β-aluminum trifluoride, mobile holes (h⁺)
functional: r2SCAN+SOC
remark: The holes are so heavy that they may hop rather than move in bands, which the calculation assumes
Seebeck coefficient S at T = 600 K and doping concentration 1e+18 cm⁻³: 821 uV/K
Seebeck coefficient S at T = 600 K and doping concentration 1e+19 cm⁻³: 623 uV/K
Seebeck coefficient S at T = 600 K and doping concentration 1e+20 cm⁻³: 425 uV/K
Seebeck coefficient S at T = 600 K and doping concentration 1e+21 cm⁻³: 231 uV/K

Ba2La2O5 (Pnma), holes
functional: r2SCAN+SOC
Seebeck coefficient S at T = 600 K and doping concentration 1e+18 cm⁻³: 754 uV/K
Seebeck coefficient S at T = 600 K and doping concentration 1e+19 cm⁻³: 556 uV/K
Seebeck coefficient S at T = 600 K and doping concentration 1e+20 cm⁻³: 359 uV/K
Seebeck coefficient S at T = 600 K and doping concentration 1e+21 cm⁻³: 164 uV/K

Ni7Ca3B2 (R-3m), mobile holes (h⁺)
functional: r2SCAN+SOC
remark: The undoped crystal's own electrons and holes change the coefficient by 10 μV/K or more up to 10²¹ per cm³ at 300 K, up to 10²¹ at 600 K and up to 10²¹ at 900 K, and the second set's often at heavier doping and lower temperature too. Those values, of which some even have their sign reversed, hang on the overlap, and on giving electrons and holes the same relaxation time. r2SCAN can close a real gap. HSE06 gives these bands no gap
Seebeck coefficient S at T = 600 K and doping concentration 1e+18 cm⁻³: -24 uV/K
Seebeck coefficient S at T = 600 K and doping concentration 1e+19 cm⁻³: -24 uV/K
Seebeck coefficient S at T = 600 K and doping concentration 1e+20 cm⁻³: -23 uV/K
Seebeck coefficient S at T = 600 K and doping concentration 1e+21 cm⁻³: -5 uV/K

SnIn2ZnP4 (I-42m), mobile holes (h⁺)
functional: r2SCAN+SOC
Seebeck coefficient S at T = 600 K and doping concentration 1e+18 cm⁻³: 627 uV/K
Seebeck coefficient S at T = 600 K and doping concentration 1e+19 cm⁻³: 429 uV/K
Seebeck coefficient S at T = 600 K and doping concentration 1e+20 cm⁻³: 240 uV/K
Seebeck coefficient S at T = 600 K and doping concentration 1e+21 cm⁻³: 87 uV/K

Sr3P3N7 (P2/c), electron transport
functional: HSE06+SOC
Seebeck coefficient S at T = 600 K and doping concentration 1e+18 cm⁻³: -728 uV/K
Seebeck coefficient S at T = 600 K and doping concentration 1e+19 cm⁻³: -530 uV/K
Seebeck coefficient S at T = 600 K and doping concentration 1e+20 cm⁻³: -334 uV/K
Seebeck coefficient S at T = 600 K and doping concentration 1e+21 cm⁻³: -145 uV/K

AuAsS (Pca2_1), mobile holes (h⁺)
functional: HSE06+SOC
Seebeck coefficient S at T = 600 K and doping concentration 1e+18 cm⁻³: 637 uV/K
Seebeck coefficient S at T = 600 K and doping concentration 1e+19 cm⁻³: 440 uV/K
Seebeck coefficient S at T = 600 K and doping concentration 1e+20 cm⁻³: 246 uV/K
Seebeck coefficient S at T = 600 K and doping concentration 1e+21 cm⁻³: 77 uV/K

YKGeS4 (P2_1), electron transport
functional: HSE06+SOC
Seebeck coefficient S at T = 600 K and doping concentration 1e+18 cm⁻³: -679 uV/K
Seebeck coefficient S at T = 600 K and doping concentration 1e+19 cm⁻³: -481 uV/K
Seebeck coefficient S at T = 600 K and doping concentration 1e+20 cm⁻³: -285 uV/K
Seebeck coefficient S at T = 600 K and doping concentration 1e+21 cm⁻³: -97 uV/K

CuLi2As (P6_3/mmc), mobile holes (h⁺)
functional: HSE06+SOC
Seebeck coefficient S at T = 600 K and doping concentration 1e+18 cm⁻³: 42 uV/K
Seebeck coefficient S at T = 600 K and doping concentration 1e+19 cm⁻³: 43 uV/K
Seebeck coefficient S at T = 600 K and doping concentration 1e+20 cm⁻³: 51 uV/K
Seebeck coefficient S at T = 600 K and doping concentration 1e+21 cm⁻³: 45 uV/K